Computed values

Formula, Space group, Functional, Film's extinction coefficient k at 365 nm, Film's refractive index n at 365 nm
Sc2SiSe, I41/amd, "r2SCAN+rVV10, with independent particles", 2.05, 2.42
trigonal Rh11VO18, P-3, "r2SCAN+U with the gap of HSE06, with independent particles", 1.79, 4.05
Mn2RhO6, P42/mnm, "r2SCAN+U with the gap of HSE06, with independent particles", 1.42, 3.39
tetragonal TaMo2O6, P42nm, "r2SCAN+U with the gap of HSE06, with independent particles", 0.39, 2.71
W2OsN, P63/mmc, "r2SCAN, with independent particles", 3.06, 4.70
orthorhombic PbSc2Te3Se, Pnma, "r2SCAN with the gap of HSE06, with independent particles", 2.36, 3.56
hexagonal Hf5Ge3N, P63/mcm, "r2SCAN, with independent particles", 2.54, 3.04
CuCr5S8, F-43m, "r2SCAN, with independent particles", 1.59, 2.71
tetragonal TaW3Si8, P4/mmm, "r2SCAN, with independent particles", 2.28, 4.23
tetragonal LiCuO2, I41/amd, "r2SCAN+U with the gap of HSE06, with independent particles", 2.96, 2.57
cubic RuTeSe, P213, "r2SCAN+rVV10 with the gap of HSE06, with independent particles", 2.41, 4.62
hexagonal Y3GaN2, P63/mmc, "r2SCAN, with independent particles", 1.27, 1.99